Calculated properties

Ti₃Se in Cmcm, (010) facet, 9.4 Å thick film / mBEEF (remark: doubtful: it includes the strain energy of another functional's geometry) / surface energy γ: 2.02 J/m²
MoSi2-type OsAl₂, (100) facet, 9.5 Å thick film / LDA (remark: doubtful) / work function: 4.24 eV
Pt₉AlSn₂ in P4/mmm, Zn dopant on a Pt site (site 3 of 4), on 1 of 36 sublattice sites / HSE06 / electronic DOS in a window of about ±0.4 eV centered on the Fermi energy: 0.260 states/eV per atom
Sr₂ZnGa₄Al₃ in P4̄m2, neutral Ga vacancy (site 1 of 3), 30-atom host supercell / WC / electronic DOS in a window of about ±0.4 eV centered on the Fermi energy: 0.296 states/eV per atom